First-principles data

formula  system  method  remark  result
Si(001)-(2×1) with all other surface sites capped by H  reaction Ge2H5* → GeH* + GeH4(g) (elimination from an adsorbed fragment; the group's GeH3 leaves with one of its own H atoms) at the two atoms of one dimer (Ge-Ge2H5 and Ge-H), in-plane supercell area 2.36 nm²  r2SCAN+rVV10  not checked against measurements; the saddle covers only part of the step  activation barrier from the start of the path 1.50 eV; ΔE‡_rev (referenced to an intermediate) 0.11 eV; overall activation energy, largest rise from any state to a later one, with desorption included 1.66 eV
Si(110), with one H on each top Si atom  reaction Si-H* + SiHCl3 → Si-SiHCl2* + HCl, 1.25 nm² cell  ωB97M-V//r2SCAN+rVV10  r2SCAN+rVV10 missed its lab check on barriers  activation barrier from the adsorbed state 2.83 eV; ΔE<sub>TS</sub> (vs. separated reactants) 2.48 eV
non-crystalline SiO<sub>2</sub> with 4.1 surface OH groups per square nanometer  reaction O-H* + Mo(C6H6)2 → O-Mo(C6H6)(C6H6·H)* at a full inhibitor layer of (dimethylamino)trimethylsilane (bound by SiMe3(NMe2) + H* → SiC3H9* + C2H7N; 2.8 per nm²), less one molecule per cell,, in-plane cell area 1.45 nm²  r2SCAN+rVV10  not checked against measurements; one patch of a glass that a learned potential made; the slab has a lower form  activation barrier from the adsorbed state 2.19 eV
amorphous Si3N4 with 4.3 NH2 and 4.3 NH per nm², carrying the product of N-H* + RuCp2 → N-Ru(C5H5)* + CpH  reaction Ru(C5H5)* + H2 → RuH* + CpH, in-plane cell area 1.16 nm²  HSE06-D3(BJ)//r2SCAN+rVV10  not checked against measurements; from a constrained structure, not a true saddle; its edge-sharing tetrahedra may be unusually reactive; one patch of a glass that a learned potential made; the reference surface relaxed to a lower form; the slab has a lower form; the surface rearranged as it relaxed  activation barrier from the adsorbed state 0.83 eV; ΔE<sub>TS</sub> (vs. separated reactants) 0.72 eV
amorphous Al2O3 with 7.2 OH per nm²  reaction O-H* + SiMe3(NMe2) → O-SiMe3* + HNMe2 (first ligand exchange), 1.11 nm² cell  HSE06-D3(BJ)//r2SCAN+rVV10  r2SCAN+rVV10 missed its lab check on barriers; one patch of a glass that a learned potential made; the barrier may be largely the molecule's release from another site; the saddle may be that of another motion  activation energy from the adsorbed state 0.77 eV; relative energy of the transition state (zero = separated reactants) -0.37 eV; reverse barrier from the adsorbed products 1.39 eV; overall activation energy, largest rise from any state to a later one, with desorption included 0.77 eV
Ru(0001), with a quarter layer of O in hcp hollows (2×2)  reaction BuSH → SBu* + H* (by S-H scission, on the surface's metal atoms; BuSH = butanethiol), 1.01 nm² cell  RPBE//r2SCAN+rVV10  r2SCAN+rVV10 missed its lab check on barriers  activation barrier from the adsorbed state 0.78 eV; ΔE<sub>TS</sub> (vs. separated reactants) 0.43 eV
bare TiN(100)  reaction MoO2Cl2 → MoO2Cl* + Cl* at a full inhibitor layer of butylphosphonic acid (bound by BuPO3H2 → PC4H10O3* + ½ H2; 5.6 per nm²), less one molecule per cell,, 1.78 nm² cell  optB88-vdW//r2SCAN+rVV10  not checked against measurements; the adsorbed precursor is ionized, so this holds only at about one per cell  activation barrier from the adsorbed state 1.11 eV
Cu2O(100) with 5.6 bridging OH per nm² (a model of copper's native oxide)  reaction Mo(C6H6)2 → C12H11Mo* + H* (by C-H scission), 1.43 nm² cell  HSE06-D3(BJ)//r2SCAN+rVV10  r2SCAN+rVV10 missed its lab check on barriers; a lower path may exist  activation barrier from the adsorbed state 2.03 eV
biaxially strained Cl-covered Si(001)-(2×1), ε = −1.5%  reaction C (second layer) + Si (top layer) → C (top layer) + Si (second layer) (direct exchange between the top two layers; the two bonded atoms swap places directly, with no adatom or vacancy to help), in-plane supercell area 2.29 nm²  HSE06-D3(BJ)//r2SCAN+rVV10  not checked against measurements  activation barrier 3.54 eV; ΔE‡_rev (referenced to an intermediate) 2.17 eV
bare Cu(111)  reaction Hf(NMe2)4 → C8H23HfN4* + H* (by C-H scission; Hf(NMe2)4 = tetrakis(dimethylamido)hafnium) at a full inhibitor layer of CF3COOH (bound by CF3COOH → C2O2F3* + ½ H2; 6.1 per nm²), 1.48 nm² cell  rev-vdW-DF2//r2SCAN+rVV10  not checked against measurements; a higher saddle may lie on the way; a surface atom is drawn up, over an unknown barrier; an unconfirmed saddle; the adsorbed precursor is ionized, so this holds only at about one per cell; the inhibitors move aside, over an unknown barrier  activation barrier from the adsorbed state 3.29 eV
non-crystalline HfO<sub>2</sub> with 6.7 surface OH groups per square nanometer  reaction C3H9OSi* + H* → C3H10OSi at a full inhibitor layer of hexamethyldisilazane (bound by SiMe3(NHSiMe3) + H* → SiC3H9* + SiC3H11N; 2.5 per nm²), in-plane cell area 1.19 nm²  HSE06-D3(BJ)//r2SCAN+rVV10  r2SCAN+rVV10 missed its lab check on layers' densities and losses; one patch of a glass that a learned potential made  activation energy 0.80 eV; reaction energy to the adsorbed products 0.78 eV; ΔE<sub>rxn</sub> (separated products) 2.31 eV; gaseous product desorption energy 1.53 eV
pristine Mo(110) surface  reaction F* + BF2* → BF3 (ligand's removal by a reducing agent's fragment; following BF3 → BF2* + F*; the grafted B is bonded to two Mo of the surface), in-plane supercell area 1.12 nm²  rev-vdW-DF2//r2SCAN+rVV10  not checked against measurements  activation barrier 0.32 eV; reverse barrier from the adsorbed products 0.37 eV